First-principles data

Compound	Space group	Method	Electron band mass [m₀]
Ag3In2GaS6	C2/m	DFT (r2SCAN)	0.19